## 4H-silicon carbide, (O_{C}–O_{i}) defect complex, 4H polytype, charge +1, spin 1/2, on the hexagonal site of C, about Cs symmetry, nucleus: Si with 4 C at 1.87 to 1.89 Å, 2.98 Å from the atom with the most spin
DFT-HSE06 results
remark: this charge is never the stable one; the isotropic part lacks core polarization
principal ²⁹Si hyperfine value (smallest in size): -26.4 MHz
principal ²⁹Si hyperfine value (middle in size): -27.9 MHz
principal ²⁹Si hyperfine value (largest in size): -36.1 MHz

## gas-phase reaction Zn(iPr-amd)(C2H5) → Zn(iPr-amd) + C2H5, iPr-amd: N,N'-diisopropylacetamidinate
ωB97M-V//PBE0-D3(BJ) results
remark: not checked against measurements
reaction enthalpy at 298 K: 287.3 kJ/mol